crystal	system	theory	remark	result
amorphous LaAlO3	reaction Al-O + NH3 → Al-NH2 + H-O of one molecule with one Al-O bond, at one 1.79 Å bond picked as typical, with the attacked Al bonded to 4 O, and the leaving O to 2 Al and 1 La at angles of 93° and 126° to the bond	rev-vdW-DF2 on r2SCAN+rVV10 geometries	barely checked against measurements; a learned potential made the glass; other bonds change too; probably about 0.2 eV too low, to judge by coupled cluster on molecules; the search is unsure in glasses with a metal; the attacked bond doesn't fully break; includes a lasting rearrangement of the glass	transition state energy ETS (referenced to the free gas and pristine glass) 2.28 eV
vitreous SrTiO3	reaction Sr-O + NH3 → Sr-NH2 + H-O of one molecule with one Sr-O bond, mean from a sample of 3 typical bonds	r2SCAN on r2SCAN+rVV10 geometries	barely checked against measurements; a learned potential made the glass; probably about 0.2 eV too low, to judge by coupled cluster on molecules; the search is unsure in glasses with a metal; at some sites the attacked bond doesn't fully break	transition state energy ETS (referenced to the free gas and pristine glass) 1.95 eV
hydroxylated wurtzite ZnO(10-10) with 3.0 terminal OH, 3.0 bridging OH and 3.0 H2O per nm²	reaction O-H* + InMe3 → O-InMe2* + CH4 (first ligand exchange), surface supercell of 1.34 nm²	r2SCAN+rVV10	this method missed its lab check on barriers	apparent barrier referenced to separated reactants -0.49 eV; reverse activation barrier measured from the adsorbed final state 1.91 eV
vitreous Ga2O3	reaction Ga-O + H2 → Ga-H + H-O of one molecule with one Ga-O bond, mean from a sample of 3 typical bonds	PBE0-D3(BJ) on r2SCAN+rVV10 geometries	barely checked against measurements; a learned potential made the glass; probably about 0.2 eV too low, to judge by coupled cluster on molecules; the search is unsure in glasses with a metal; reducing the cations instead may be far more favourable; at some sites the attacked bond doesn't fully break; at some sites a higher saddle may lie on the way	transition state energy ETS (referenced to the free gas and pristine glass) 2.18 eV
amorphous Nb2O5	reaction Nb-O + NH3 → Nb-NH2 + H-O of one molecule with one Nb-O bond, mean over 3 typical bonds	r2SCAN on r2SCAN+rVV10 geometries	barely checked against measurements; a learned potential made the glass; probably about 0.2 eV too low, to judge by coupled cluster on molecules; the search is unsure in glasses with a metal; at some sites the attacked bond doesn't fully break	transition state energy ETS (referenced to the free gas and pristine glass) 1.81 eV
a-SiCN:H with 21 at.% H (modeled as Si46N32C26H28)	reaction Si-H + H2 → Si-H + H2 of one molecule with one Si-H bond, for one 1.46 Å bond taken because it yields a low product, the attacked Si being bonded to 1 H, 2 N and 1 C and the leaving H to 1 Si	PBE0-D3(BJ) on r2SCAN+rVV10 geometries	barely checked against measurements; the glass is a bond-switching model; other bonds change too; this glass's gap and easiest reactions may be those of defects; probably about 0.2 eV too low, to judge by coupled cluster on molecules	transition state energy ETS (referenced to the free gas and pristine glass) 2.23 eV; reaction barrier measured from the molecule's most stable state beside the bond 2.40 eV
PSG with a 1:8 P:Si atomic ratio (modeled as Si32P4O74)	reaction Si-O + H2S → Si-SH + H-O of one molecule with one Si-O bond, lowest identified by screening such bonds	rev-vdW-DF2 on r2SCAN+rVV10 geometries	barely checked against measurements; the glass is a bond-switching model; probably about 0.2 eV too low, to judge by coupled cluster on molecules	transition state energy ETS (referenced to the free gas and pristine glass) 0.99 eV
Si28B24N54C8H10 model of amorphous SiBCN with 8 at.% hydrogen	reaction B-N + CH3OH → B-OCH3 + H-N of one molecule with one B-N bond, lowest identified by screening such bonds	rev-vdW-DF2 on r2SCAN+rVV10 geometries	barely checked against measurements; the glass is a bond-switching model; this glass's gap and easiest reactions may be those of defects; probably about 0.2 eV too low, to judge by coupled cluster on molecules; the molecule may have easier ways to react; the attacked bond doesn't fully break	transition state energy ETS (referenced to the free gas and pristine glass) -0.75 eV
(10-10) surface of β-Si3N4 terminated by NH2 (4.5 nm⁻²) and NH (4.5 nm⁻²)	etch step (*N)2SiF2 + HCl(g) → (*N)SiClF2 + *NH (HCl breaking the Si-N back bond; once the site has reacted with 1 HF), in-plane cell area of 1.32 nm²	HSE06-D3(BJ)//r2SCAN+rVV10	r2SCAN+rVV10 missed its lab check on barriers; a higher saddle may lie on the way; the saddle covers only a later part of the step	ΔE‡ measured from the separated reactants 1.16 eV
a-C:H with 36 at.% H (modeled as C96H54)	reaction C-C + HBr → C-Br + H-C of one molecule with one C-C bond, at one 1.58 Å bond picked for a low transition state, with the attacked C bonded to 4 C, and the leaving C to 1 H and 2 C at angles of 110° and 125° to the bond	rev-vdW-DF2 on r2SCAN+rVV10 geometries	barely checked against measurements; the glass is a bond-switching model; probably about 0.2 eV too low, to judge by coupled cluster on molecules; a higher saddle may lie on the way	transition state energy ETS (referenced to the free gas and pristine glass) 0.31 eV
vitreous GeS2	reaction S-S + HBr → S-Br + H-S of one molecule with one S-S bond, lowest identified by screening such bonds	r2SCAN on r2SCAN+rVV10 geometries	barely checked against measurements; a learned potential made the glass; probably about 0.2 eV too low, to judge by coupled cluster on molecules	transition state energy ETS (referenced to the free gas and pristine glass) 0.90 eV
vitreous ZnSnO3	reaction Zn-O + H2 → Zn-H + H-O of one molecule with one Zn-O bond, mean from a sample of 3 typical bonds	PBE0-D3(BJ) on r2SCAN+rVV10 geometries	barely checked against measurements; a learned potential made the glass; probably about 0.2 eV too low, to judge by coupled cluster on molecules; the search is unsure in glasses with a metal; reducing the cations instead may be far more favourable; at some sites the attacked bond doesn't fully break; a higher saddle may lie on the way; at some sites a higher saddle may lie on the way; at some sites the energy may include a settling of the glass	transition state energy ETS (referenced to the free gas and pristine glass) 1.73 eV
GaN(0001) with 0.75 ML F (relative to top-layer Ga)	ligand transfer F* + Hhfac → hfac* + HF, which hands hfac to a top Ga atom (originally bonded to 3 N and 3 F), cell area 1.40 nm²	RPBE//r2SCAN+rVV10	r2SCAN+rVV10 missed its lab check on barriers; a higher saddle may lie on the way; the polar slab has an unscreened field	energy of the TS referenced to the separated reactants 0.44 eV
hydroxylated m-HfO2(-111) (2.3 terminal OH nm⁻², 2.3 bridging OH nm⁻²)	reaction O-H* + WCl5 → O-WCl4* + HCl (first ligand exchange), surface supercell of 1.31 nm²	rev-vdW-DF2//r2SCAN+rVV10	r2SCAN+rVV10 missed its lab check on barriers; a higher saddle may lie on the way	apparent barrier referenced to separated reactants -1.42 eV; reverse activation barrier measured from the adsorbed final state 1.13 eV
SiO2 (amorphous, Si:OH = 6:1, model formula Si36O75H6)	reaction Si-OH + CH3OH → Si-OCH3 + H2O of one molecule with one Si-OH bond, one 1.62 Å bond screened for low product energy, nearest neighbours 4 O for the attacked Si and 1 H plus 1 Si for the leaving O, whose bond angle is 115°	r2SCAN on r2SCAN+rVV10 geometries	barely checked against measurements; the glass is a bond-switching model; probably about 0.2 eV too low, to judge by coupled cluster on molecules	transition state energy ETS (referenced to the free gas and pristine glass) 1.32 eV; reaction barrier measured from the molecule's most stable state beside the bond 1.70 eV
amorphous Si44O66 cell representing SiOₓ at x = 1.5	reaction Si-O + H2 → Si-H + H-O of one molecule with one Si-O bond, single bond of length 1.66 Å chosen for a low saddle-point energy, nearest neighbours 2 O and 2 Si for the attacked Si and 2 Si for the leaving O, angle at the latter 147°	rev-vdW-DF2 on r2SCAN+rVV10 geometries	barely checked against measurements; the glass is a bond-switching model; probably about 0.2 eV too low, to judge by coupled cluster on molecules	transition state energy ETS (referenced to the free gas and pristine glass) 1.78 eV; reaction barrier measured from the molecule's most stable state beside the bond 1.92 eV
vitreous TiSi2O6	reaction Ti-O + NH3 → Ti-NH2 + H-O of one molecule with one Ti-O bond, one typical bond, r(Ti–O) = 1.79 Å, CN(attacked Ti) = 4 O, CN(leaving O) = 1 Si + 1 Ti, θ at O = 129° relative to the bond	PBE0-D3(BJ) on r2SCAN+rVV10 geometries	barely checked against measurements; a learned potential made the glass; probably about 0.2 eV too low, to judge by coupled cluster on molecules; the search is unsure in glasses with a metal; the attacked bond doesn't fully break	transition state energy ETS (referenced to the free gas and pristine glass) 1.08 eV
OSG network (SiCOH) of composition Si30C10O55H30 with a third as many CH3 groups as silicon atoms	reaction Si-O + CH3OH → Si-OCH3 + H-O of one molecule with one Si-O bond, lowest identified by screening such bonds	r2SCAN on r2SCAN+rVV10 geometries	barely checked against measurements; the glass is a bond-switching model; probably about 0.2 eV too low, to judge by coupled cluster on molecules	transition state energy ETS (referenced to the free gas and pristine glass) 0.57 eV
vitreous GeSe	reaction Ge-Ge + H2S → Ge-SH + H-Ge of one molecule with one Ge-Ge bond, one scissile bond of 2.59 Å chosen for a low-energy transition state, 3 Se and 1 Ge around the attacked Ge, 2 Se and 2 Ge around the leaving Ge at 95°, 100° and 168° to the scissile bond	PBE0-D3(BJ) on r2SCAN+rVV10 geometries	barely checked against measurements; a learned potential made the glass; other bonds change too; probably about 0.2 eV too low, to judge by coupled cluster on molecules; a higher saddle may lie on the way	transition state energy ETS (referenced to the free gas and pristine glass) 0.91 eV; reaction barrier measured from the molecule's most stable state beside the bond 0.96 eV
α-cristobalite SiO2(101) with 4.9 single silanols per nm²	reaction O-Ni(iPr-amd)* + H2 → O-NiH* + HiPr-amd (co-reactant's ligand exchange; following O-H* + Ni(iPr-amd)2 → O-Ni(iPr-amd)* + HiPr-amd; the grafted Ni is bonded to one O and one OH of the surface; iPr-amd = N,N'-diisopropylacetamidinato), 1.63 nm² cell	rev-vdW-DF2//r2SCAN+rVV10	r2SCAN+rVV10 missed its lab check on barriers; a spin crossing wasn't calculated; the reference surface isn't in its lowest form; the reference surface relaxed to a lower form; the saddle may be that of another motion	apparent barrier referenced to separated reactants 0.71 eV; reverse activation barrier measured from the adsorbed final state 1.34 eV; energetic span δE, max(Ej − Ei) with state j after state i, desorption included 2.35 eV
vitreous Si4O5N2	reaction Si-O + HCl → Si-Cl + H-O of one molecule with one Si-O bond, attacked Si centre linked to 3 O and 1 N, at one 1.64 Å bond selected for a low-lying TS and product, leaving O shared by 2 Si at an angle of 94°	rev-vdW-DF2 on r2SCAN+rVV10 geometries	barely checked against measurements; a learned potential made the glass; probably about 0.2 eV too low, to judge by coupled cluster on molecules	transition state energy ETS (referenced to the free gas and pristine glass) 0.09 eV; reaction barrier measured from the molecule's most stable state beside the bond 0.54 eV
Si(001)-(2×1):H with rebonded SB steps	reaction SiH3(g) + H* → SiH4(g) (abstraction by a radical) at a surface Si atom that is rebonded to a step, surface supercell of 4.73 nm²	r2SCAN+rVV10	this method missed its lab check on barriers; a barrierless path may exist	apparent barrier referenced to separated reactants -0.11 eV; reverse activation barrier measured from the adsorbed final state 0.61 eV
H12Si108 model of a-Si:H with 10% H	reaction Si-H + H2S → Si-SH + H2 of one molecule with one Si-H bond, lowest identified by screening such bonds	PBE0-D3(BJ) on r2SCAN+rVV10 geometries	barely checked against measurements; a learned potential made the glass; some cells of the glass have a lower form; probably about 0.2 eV too low, to judge by coupled cluster on molecules; a higher saddle may lie on the way; the gap nearly closes, so one determinant may be unreliable	transition state energy ETS (referenced to the free gas and pristine glass) 0.66 eV
hydroxylated monoclinic-phase ZrO2(-111) slab with 2.3 on-top OH, 2.3 bridging OH and 2.3 H2O per nm²	reaction O-H* + AlMe2(OiPr) → O-AlMe(OiPr)* + CH4 (first ligand exchange), surface supercell of 1.33 nm²	HSE06-D3(BJ)//r2SCAN+rVV10	r2SCAN+rVV10 missed its lab check on barriers	apparent barrier referenced to separated reactants -1.94 eV; reverse activation barrier measured from the adsorbed final state 2.36 eV
amorphous Y2O3	reaction Y-O + NH3 → Y-NH2 + H-O of one molecule with one Y-O bond, mean over 3 typical bonds	PBE0-D3(BJ) on r2SCAN+rVV10 geometries	barely checked against measurements; a learned potential made the glass; probably about 0.2 eV too low, to judge by coupled cluster on molecules; the search is unsure in glasses with a metal; many such bonds gave no path; at some sites the attacked bond doesn't fully break; at some sites it includes a lasting rearrangement of the glass	transition state energy ETS (referenced to the free gas and pristine glass) 1.54 eV
OSG network (SiCOH) of composition Si32C16O48H32 whose bridging units are 25% CH2	reaction Si-C + H2S → Si-SH + H-C of one molecule with one Si-C bond, attack at the Si of one SiO2C2 unit, 1.85 Å bond picked for low saddle-point energy, leaving C attached to 2 H and 2 Si at 106°, 111° and 114° to this bond	r2SCAN on r2SCAN+rVV10 geometries	barely checked against measurements; the glass is a bond-switching model; probably about 0.2 eV too low, to judge by coupled cluster on molecules	transition state energy ETS (referenced to the free gas and pristine glass) 2.06 eV; reaction barrier measured from the molecule's most stable state beside the bond 2.36 eV
a-SiC:H (42 at.% H, Si40C44H60)	reaction Si-H + HBr → Si-Br + H2 of one molecule with one Si-H bond, at one Si–H bond of length 1.49 Å chosen for an energetically low product, with nearest neighbours 1 H and 3 C for the attacked atom and 1 Si for the leaving atom	r2SCAN on r2SCAN+rVV10 geometries	barely checked against measurements; the glass is a bond-switching model; probably about 0.2 eV too low, to judge by coupled cluster on molecules	transition state energy ETS (referenced to the free gas and pristine glass) 1.05 eV; reaction barrier measured from the molecule's most stable state beside the bond 0.46 eV
Si22C22O33H66 supercell representing low-k OSG (SiCOH) with one terminal methyl per Si	reaction Si-O + H2S → Si-SH + H-O of one molecule with one Si-O bond, for one representative 1.62 Å Si–O bond, attacked Si coordinated by 3 O and 1 C, leaving O by 2 Si, Si–O–Si angle 148°	r2SCAN on r2SCAN+rVV10 geometries	barely checked against measurements; the glass is a bond-switching model; probably about 0.2 eV too low, to judge by coupled cluster on molecules	transition state energy ETS (referenced to the free gas and pristine glass) 1.99 eV; reaction barrier measured from the molecule's most stable state beside the bond 2.14 eV
vitreous As2Se3	reaction As-As + H2 → As-H + H-As of one molecule with one As-As bond, d(As–As) = 2.54 Å for a single typical bond, attacked As: 2 Se, 1 As, leaving As: 2 Se, 1 As, at 86/96° to the bond	PBE0-D3(BJ) on r2SCAN+rVV10 geometries	barely checked against measurements; a learned potential made the glass; probably about 0.2 eV too low, to judge by coupled cluster on molecules	transition state energy ETS (referenced to the free gas and pristine glass) 1.81 eV; reaction barrier measured from the molecule's most stable state beside the bond 1.72 eV
vitreous GeO2	reaction Ge-O + CH3OH → Ge-OCH3 + H-O of one molecule with one Ge-O bond, attack on Ge bonded to 4 O, cleaving one typical 1.76 Å bond to O that bridges 2 Ge at 116°	rev-vdW-DF2 on r2SCAN+rVV10 geometries	barely checked against measurements; a learned potential made the glass; probably about 0.2 eV too low, to judge by coupled cluster on molecules; the highest of 2 saddles; a higher saddle may lie on the way	transition state energy ETS (referenced to the free gas and pristine glass) 0.98 eV; reaction barrier measured from the molecule's most stable state beside the bond 0.82 eV
BPSG dielectric containing three boron and two phosphorus atoms per 14 silicon atoms (represented by Si28B6P4O75)	reaction Si-O + CH3OH → Si-OCH3 + H-O of one molecule with one Si-O bond, for a single site chosen for its low-energy transition state, bond length 1.66 Å, the Si under attack bound to 4 O and the departing O to 1 P and 1 Si at 123° to that bond	PBE0-D3(BJ) on r2SCAN+rVV10 geometries	barely checked against measurements; the glass is a bond-switching model; other bonds change too; probably about 0.2 eV too low, to judge by coupled cluster on molecules; includes a lasting rearrangement of the glass; a higher saddle may lie on the way	transition state energy ETS (referenced to the free gas and pristine glass) 0.11 eV
amorphous Hf2Si2O5N2	reaction Hf-N + HCl → Hf-Cl + H-N of one molecule with one Hf-N bond, at one 2.12 Å bond picked for a low transition state, with the attacked Hf bonded to 3 O and 2 N, and the leaving N to 1 Si and 2 Hf at angles of 99° and 135° to the bond	PBE0-D3(BJ) on r2SCAN+rVV10 geometries	barely checked against measurements; a learned potential made the glass; probably about 0.2 eV too low, to judge by coupled cluster on molecules; the search is unsure in glasses with a metal; the attacked bond doesn't fully break	transition state energy ETS (referenced to the free gas and pristine glass) 0.74 eV; reaction barrier measured from the molecule's most stable state beside the bond 0.47 eV